PBEsol predicts that the (V_Ni–Ta_Ni) defect complex in nickel (at the energy minimum of the migration path) has a local moment on the solute of -0.2 μB and a change in the total moment from the defect of -5.0 μB. CCSD(T)//ωB97X-D3(BJ) predicts that the gas-phase dissociative ionization e⁻ + Te(OH)(OtBu) → Te(OtBu)⁺ + OH + 2 e⁻ (remark: not checked against measurements) has a thermochemical threshold energy at 0 K of 10.85 eV. transition-state theory on RPBE with r²SCAN+rVV10's prefactor predicts that an Mg monomer at an A step, the kind with square microfacets, on Mg(0001) (remark: the same calculation in r2SCAN+rVV10 missed its lab check on barriers; only a scale, as the barrier is under 3 kT) has a rate per path of descending the step by a hop (25 °C) of 2.5e+11 s⁻¹, a rate per path of descending the step by a hop (100 °C) of 4.3e+11 s⁻¹, a rate per path of descending the step by a hop (250 °C) of 8.1e+11 s⁻¹ and a rate per path of descending the step by a hop (400 °C) of 1.1e+12 s⁻¹. optB88-vdW//rev-vdW-DF2 predicts that SiH₃CH₃* dissociation to SiH₂CH₃* + H* over Br-precovered (8.8 nm⁻²), Si-terminated C54-TiSi₂(111) (1.36 nm² surface supercell) (remark: the same calculation in rev-vdW-DF2 missed its lab check on clean surfaces' barriers; the layer has a lower arrangement that the search missed; the surface itself rearranges; the search may have missed a lower arrangement of the layer; may include a further rebuilding of the surface; the layer is metastable; it binds differently on the clean surface; the clean surface's value is doubtful) has an energy of the transition state less that on the clean surface, both relative to the gas of 1.04 eV. optB88-vdW//rev-vdW-DF2 predicts that TiCl4 adsorbed on Al-terminated γ-TiAl(110) precovered with 8.8 CH3 per nm² (1.37 nm² surface supercell) (remark: the same calculation in rev-vdW-DF2 missed its lab check on clean surfaces; the surface itself rearranges; the layer rearranges into a higher form than its reference, and a lower one may exist; the layer has a lower arrangement that the search missed; the search may have missed a lower arrangement of the layer; may include a further rebuilding of the surface; the layer is metastable) has an adsorption energy (negative if bound) of -0.99 eV and a change in adsorption energy from the clean surface (positive if weaker) of 1.51 eV. rev-vdW-DF2//r²SCAN+rVV10 gives the etch step (*Ge)(*GeH)2GeF + HCl(g) → (*GeH)2GeClF + *GeH (HCl breaking the Ge-Ge back bond) on Ge(110), with one H on each top Ge atom (1.36 nm² cell) (remark: r2SCAN+rVV10 missed its lab check on barriers) an activation barrier (from the adsorbed state) of 1.66 eV, a transition-state energy (relative to the separated reactants) of 1.35 eV and a reverse barrier of 1.57 eV. RPBE predicts that Cu at the Σ5 (310)[001] symmetric tilt grain boundary of Ir (fcc) (solute concentration per unit boundary area: 1.07 nm⁻²) (remark: the same calculation in r2SCAN missed its lab check) has a segregation energy from its most stable site in bulk Ir (negative if bound) (most stable site) of -0.28 eV. ωB97M-V/C-PCM//B3LYP-D4 predicts that the wet-etch step in which aqueous F⁻ breaks the Zr-O bond of the ZrO₂ cluster model Zr(OH)₂F-OZr(OH)₃ (extra explicit waters: 3, etchant: 1 M, path: new group binds to the metal first) (remark: this method missed its lab check; includes the metal's uptake of water; the metal may hold too few waters; forms with a further bridge, which can be much lower, were left out) has a Gibbs energy of the reactant complex relative to the separated reactants (25 °C) of -95.4 kJ/mol and a Gibbs energy of the first transition state relative to the separated reactants (Zr-F forms, 25 °C) of -95.3 kJ/mol. RPBE on r²SCAN geometries predicts that an excess Ag atom in non-crystalline Ta₃₆Si₁₄N₅₀ (largest-void insertion with ionic relaxation, mean of the per-site values) (remark: the same calculation in r2SCAN missed its lab check; a learned potential made the glass; other atoms move most in some hops; some hops don't start from their lowest state; the glass settled further at some sites; an estimate, as the glass settled further at some sites; single hops understate the barrier to diffusion) has a solution energy at the easiest hop's saddle (against bulk Ag) of 3.09 eV. optB88-vdW//rev-vdW-DF2 gives (CH₃)₂NNH₂(ads) on Rh(111) with an initial EtCp coverage of 1.9 per nm² (1.57 nm² surface supercell) (remark: the same calculation in rev-vdW-DF2 missed its lab check on clean surfaces) an adsorption energy (negative if bound) of -1.25 eV. r²SCAN-D4//ωB97X-D3(BJ) gives the gas-phase dissociative ionization e⁻ + Hf(NMe2)2(OiPr) → Hf(NMe2)(OiPr) + NMe2⁺ (rearranged) + 2 e⁻ (remark: not checked against measurements) a thermochemical threshold energy at 0 K of 9.95 eV. r²SCAN+rVV10 predicts that the reaction Si-C + H2S → Si-SH + H-C of one molecule with one Si-C bond in amorphous Si-O-C network in which 9% of the atoms are C and none are H (model stoichiometry Si₄₂C₁₀O₆₄) (at one 1.97 Å bond picked for a low product, with the attacked Si bonded to 3 O and 1 C, and the leaving C to 4 Si at angles of 100°, 110° and 111° to the bond, in the product) (remark: the glass is a bond-switching model) has a distance from the attacked Si to the leaving C of 4.51 Å, a distance from the attacked Si to the molecule's S of 2.10 Å, a distance from the molecule's S to the transferred H of 5.25 Å and a distance from the leaving C to the transferred H of 1.10 Å. r²SCAN on r²SCAN+rVV10 geometries predicts that the adsorbed product of the step O-H* + Sn(tBu)(NMe2)3 → O-Sn(tBu)(NMe2)2* + HNMe2 on hydroxylated wz-ZnO(0001) (5.6 μ-OH nm⁻²) (areal coverage of 0.92 per square nanometer) (remark: the slab has an unscreened polarization field; the product may have lower forms) has a shift of the vacuum level by the adsorbate (relative to the adsorbate-free surface) of 0.88 eV. HSE06 gives a Ta_Al center in aluminium nitride (q = -1, S = 3/2, approximate Cs symmetry) (remark: sensitive to the k-mesh) a net spin on all the Al atoms of 0.61 electrons, a net spin on all the N atoms of 0.75 electrons and a net spin on all the Ta atoms of 1.65 electrons. HSE06 predicts that an As_Ge center in rutile germanium oxide (spin magnetic moments of 1 and 0 μB in charge states 0 and -1, respectively) (remark: one charge is never the lowest (negative U); such energies were too low in their lab check) has a vertical photoionization energy (electron release from charge -1) of 1.52 eV and a vertical emission energy if radiative (hole capture at charge -1) of 2.25 eV. harmonic transition-state theory on rev-vdW-DF2 predicts that the decomposition of adsorbed SiBr₂Cl to adsorbed SiBr₂ and adsorbed Cl on silicon-terminated HfSi(210) (indexed with b < c < a) (remark: this method missed its lab check on barriers) has a log10 of the forward rate constant in s⁻¹ (200 °C) of 10.9, a log10 of the forward rate constant in s⁻¹ (300 °C) of 11.2, a log10 of the forward rate constant in s⁻¹ (400 °C) of 11.4 and a log10 of the backward rate constant in s⁻¹ (300 °C, per site at unit coverages) of 7.3. HSE06 predicts that the (Hᵢ–Al_Zr) defect complex in ordered Hf₀.₅Zr₀.₅O₂ [Pc, monoclinic] (polar orthorhombic phase, Hf and Zr in alternate (001) planes, charge -1, spin 1/2, about C1 symmetry, nucleus: Zr with 7 O at 2.06 to 2.28 Å, 3.47 Å from the atom with the most spin) (remark: hardly checked against measurements for such a metal; this charge is never the stable one; much of the isotropic part may be the PAW potential's error; the isotropic part is numerically unsure by about 3 MHz; the orbital term is left out, and may be large; the isotropic part lacks core polarization) has a principal ⁹¹Zr hyperfine value (smallest in size) of 6.23 MHz, a principal ⁹¹Zr hyperfine value (middle in size) of 10.7 MHz and a principal ⁹¹Zr hyperfine value (largest in size) of 12.5 MHz. r²SCAN on HSE06 geometries gives F on O's site next to a vacancy of O in hexagonal La2O3 [P-3m1] (charge -1, spin 1, on the O site with 6 La at a mean 2.73 Å and the O site with 4 La at a mean 2.39 Å, about Cs symmetry, nucleus: O with 4 La at 2.32 to 2.41 Å, 4.54 Å from the atom with the most spin, mean of 2 alike) a quadrupole coupling eQVzz/h of ¹⁷O of 0.84 MHz and a net spin on the atom (in its Voronoi cell) of 0.035 electrons. HSE06 on r²SCAN+rVV10 geometries predicts that the bilayer with HfSe₂ below and ZrSSe above, AbC AcB stacking, ZrSSe layered Se-Zr-S from the bottom (site order bottom to top, uppercase = anion, coherently strained layers) (remark: not checked against measurements) has a valence band maximum relative to the vacuum above (at Γ) of -5.980 eV, a share of the valence band maximum on layer 1 from the bottom of 99 %, a share of the valence band maximum on layer 2 from the bottom of 1 %, a conduction band minimum relative to the vacuum above (at M) of -4.947 eV, a share of the conduction band minimum on layer 1 from the bottom of 2 % and a share of the conduction band minimum on layer 2 from the bottom of 98 %. PBEsol at r²SCAN's lattice predicts that the (Mo_In–Al_In) defect complex in bixbyite indium sesquioxide (charge +3, C1 symmetry, local vibrational mode: the highest of 3 found about its light atoms, mostly of atoms other than the defect's Al) (remark: its lab check passed, but had no case like this; the structure may be metastable in r2SCAN; further local modes may be missing; may lie within the host's longitudinal optical band) has a harmonic wavenumber of 608 cm-1. DD-RSH-CAM + a hydrogenic model with r²SCAN's band mass predicts that an Au_Pb center in galena (lead sulphide) (remark: spin-orbit coupling matters here, and is left out; less sure for a partly filled d or f shell; this method missed its lab check) has a transition level above valence band (0/-1) of 0.00 eV and a transition level below conduction band (0/-1) of 0.59 eV. HSE06 predicts that interstitial oxygen near the interface between amorphous Al₂O₃ and the underlying amorphous InGaZnO₄ (d = 6.0 Å from interface 2 into the a-InGaZnO₄, bonded to 2 O (charge +2), bonded to 1 Ga, 3 In and 1 Zn (charge -2)) (remark: one site in one model; a metastable level; includes a wider rearrangement of the stack; not converged with the cell's size; this method missed its lab check; includes rebonding) has a vertical level above valence band of amorphous InGaZnO4 (charge -1 to -2) of 3.51 eV, a relaxation energy after the vertical transition (charge -1 to -2) of 2.25 eV and a mass-weighted displacement ΔQ between the charge states (-1/-2) of 15.0 amu^½ Å. ωB97M-V//ωB97X-D3(BJ) gives the gas-phase dissociation Ni(OH)(dmap)⁺ → Ni(OH) + dmap⁺ (rearranged) (dmap: 1-dimethylamino-2-propoxo) (remark: not checked against measurements) a dissociation energy at 0 K of 0.62 eV. r²SCAN+rVV10 gives a free-standing (001) film of 6 cation layers cut from polar orthorhombic (Pca21) HfO2 (polar axis c, with 2 H2O taken up on each face per 26 Å² cell, faces named by its polarization as cut) (remark: not checked against measurements; the film left that phase as it relaxed, and what it became depends on the search) a change from the bulk in the spacing between cation layers 1 and 2 (counted from the polarization's positive face) of 9.7 %, a change from the bulk in the spacing between cation layers 2 and 3 (counted from the polarization's positive face) of -7.7 %, a change from the bulk in the spacing between cation layers 3 and 4 (counted from the polarization's positive face) of 11.4 %, a change from the bulk in the spacing between cation layers 4 and 5 (counted from the polarization's positive face) of -7.9 % and a change from the bulk in the spacing between cation layers 5 and 6 (counted from the polarization's positive face) of 10.3 %. PBE0-D3(BJ)/SMD//B3LYP-D4 gives rupture of the Si–N linkage of Si(CH₂SiH₃)(OH)₂-NHSiH₃ (a molecular model of SiCN) on attack by HF together with HCl in water (explicit solvation by 3 extra waters, 1 molar etchant in preassociated form, associative channel) (remark: this method missed its lab check; ωB97M-V's Si-N barriers are far below those from measured etch rates) a Gibbs energy barrier at 25 °C (largest rise from the reactants or any minimum reached first) of 32.0 kJ/mol and a log10 of the Eyring rate per bond in s⁻¹ (25 °C, 1 mol/L of preassociated etchant) of 7.2. rev-vdW-DF2 predicts that an ordered monolayer of the alkyne C12H5F17 (R-C≡CH → RCC* + ½ H2, R = 1H,1H,2H,2H-perfluorodecyl) on clean tantalum (110) surface (remark: this kind of calculation missed its lab check) has a packing density with the lowest energy per molecule (out of 2.61, 3.26 and 3.72) of 3.26 molecules/nm². ωB97X-D3(BJ) predicts that the product complex of the gas-phase ligand exchange Ga(CH3)F2 + Al(CH3)3 → Ga(CH3)2F + Al(CH3)2F (singlet) has a Al-F distance (bond that the reaction forms) of 1.81 Å and a Al-F Mayer bond order (bond that the reaction forms) of 0.62. ωB97X-D3(BJ) predicts that the pre-reactive complex for the protonolysis reaction Ta(CH₃)₃Cl₂ + HCOOH → Ta(HCOO)(CH₃)₃Cl + HCl in the gas phase (in the singlet electronic state) has a Ta-Cl distance (bond that the reaction breaks) of 2.40 Å, a Ta-Cl Mayer bond order (bond that the reaction breaks) of 0.93, a H-O distance (bond that the reaction breaks) of 0.99 Å, a H-O Mayer bond order (bond that the reaction breaks) of 0.89, a Ta-O distance (bond that the reaction forms) of 2.48 Å and a Ta-O Mayer bond order (bond that the reaction forms) of 0.22. optB88-vdW on rev-vdW-DF2 geometries predicts that an ordered monolayer of the carboxylic acid C8H8O2 (R-COOH → RCOO* + ½ H2, R = benzyl) on clean ruthenium (0001) surface (remark: this kind of calculation missed its lab check) has a packing density with the lowest energy per molecule (out of 3.17, 3.97 and 4.54) of 3.97 molecules/nm². B2GP-PLYP-D3(BJ)//ωB97X-D3(BJ) predicts that the gas-phase ion-pair formation e⁻ + Hf(CF3)(NMe2)3 → Hf(NMe2)3⁺ + CF3⁻ + e⁻ (remark: not checked against measurements) has a thermochemical threshold energy at 0 K of 7.29 eV. r2SCAN gives a Ga atom (bonded to 4 O; 3.24 Å from the defect) at an O vacancy holding one H (charge -1; as H on metal; the missing O was bonded to 3 Ga; nearest metals Ga at 1.6 Å, Ga at 1.9 Å, Ga at 2.1 Å, Ga at 3.2 Å and Ga at 3.4 Å) in Ga₂O₃ (amorphous) (remark: such values missed their lab check; a learned potential made the glass; metals trap two of the electrons) a quadrupole coupling C_Q of ⁷¹Ga of -16.4 MHz and a field-gradient asymmetry η of 0.46. DD-r²SCAN + one-dimensional multiphonon theory with HSE06 coupling gives a Ni_B center in c-boron nitride (spin magnetic moments of 2 and 3 μB in charge states +1 and 0, respectively) (remark: from an extrapolated curve; such values missed their lab check badly, and real capture can be far faster) a direct multiphonon capture cross-section at 300 K (hole capture at charge 0) of 1.3e-14 cm².